Within r2SCAN meta-GGA, a neutral C-site vacancy (VC) (next to 1 Nb and 5 Ta) in TiTa3Nb2C3 (space group Cm) (27-atom supercell, referenced to the pure elements) is found to have a formation enthalpy of 3.07 eV.

A neutral interstitial N atom (N_i) in PdAl2 (space group Fm-3m) (48-atom simulation cell, Al-rich chemical potentials) was studied in DFT (PBEsol) (remark: doubtful), where its formation enthalpy equals 0.64 eV.

Within DFT (PBEsol), a neutral P-site vacancy (VP) (site 2 of 2) in Ag2Ti3TeP6O24 (space group R3) (36-atom supercell, referenced to the pure elements) is found to have a formation enthalpy of 12.51 eV.

A neutral Si-site vacancy (VSi) in ordered Si0.5Ge0.25Sn0.25 (space group P-4m2) (+2.4% biaxial (001) strain, 32-atom supercell, elemental reference states) was studied in MACE-MPA-0 (machine-learned potential), where its formation enthalpy equals 1.20 eV.